Computed values

compound; space group; method; result
MgSc₂F₈; C2/m; r²SCAN; "electrons per atom (filled shells, Sc 3d) 1.0; band centre from the valence band top (filled shells, Sc 3d) -2.44 eV; electrons per atom (filled shells, F 2p) 5.6; band centre from the valence band top (filled shells, F 2p) -1.70 eV"
Zr₃Ti₃CoAs₂; P6̄2m; r²SCAN; "electrons per atom (filled shells, As 4s) 1.5; band centre from the Fermi level (filled shells, As 4s) -11.82 eV; electrons per atom (filled shells, As 4p) 3.8; band centre from the Fermi level (filled shells, As 4p) -3.97 eV"
Ta₄Co₅Sb₅; I4̄; r²SCAN; "electrons per atom (filled shells, Ta 5d) 4.1; band centre from the valence band top (filled shells, Ta 5d) -2.32 eV; electrons per atom (filled shells, Co 3d) 8.0; band centre from the valence band top (filled shells, Co 3d) -1.57 eV; electrons per atom (filled shells, Sb 5s) 1.5; band centre from the valence band top (filled shells, Sb 5s) -9.92 eV"
MoTe2; C2/m; r2SCAN+rVV10; "electrons per atom (filled shells, Mo 4d) 5.4; band centre from the Fermi level (filled shells, Mo 4d) -2.64 eV; electrons per atom (filled shells, Te 5s) 1.8; band centre from the Fermi level (filled shells, Te 5s) -11.48 eV; electrons per atom (filled shells, Te 5p) 4.1; band centre from the Fermi level (filled shells, Te 5p) -3.19 eV"
Ba2Pd3AuSn4; P-4m2; r²SCAN; "electrons per atom (filled shells, Ba 5p) 6.0; band centre from the Fermi level (filled shells, Ba 5p) -13.47 eV; electrons per atom (filled shells, Pd 4d) 9.4; band centre from the Fermi level (filled shells, Pd 4d) -3.06 eV; electrons per atom (filled shells, Au 5d) 9.7; band centre from the Fermi level (filled shells, Au 5d) -4.89 eV"
Mg₃Rh₂In; Cmmm; r²SCAN; "electrons per atom (filled shells, Rh 4d) 8.8; band centre from the Fermi level (filled shells, Rh 4d) -2.12 eV; electrons per atom (filled shells, In 5s) 1.3; band centre from the Fermi level (filled shells, In 5s) -6.54 eV; electrons per atom (filled shells, In 5p) 2.9; band centre from the Fermi level (filled shells, In 5p) -3.23 eV"
Ca₂PaPuN₄; P2/m; r²SCAN; "electrons per atom (filled shells, Pa 6d) 2.0; band centre from the Fermi level (filled shells, Pa 6d) -3.91 eV; electrons per atom (filled shells, Pa 5f) 1.5; band centre from the Fermi level (filled shells, Pa 5f) -2.80 eV; electrons per atom (filled shells, Pu 6d) 1.6; band centre from the Fermi level (filled shells, Pu 6d) -3.52 eV"
CsYMgSe₃; P2₁/m; r2SCAN+rVV10; "electrons per atom (filled shells, Cs 5p) 6.0; band centre from the valence band top (filled shells, Cs 5p) -7.80 eV; electrons per atom (filled shells, Y 4d) 1.8; electrons per atom (filled shells, Se 4p) 5.0; band centre from the valence band top (filled shells, Se 4p) -1.51 eV"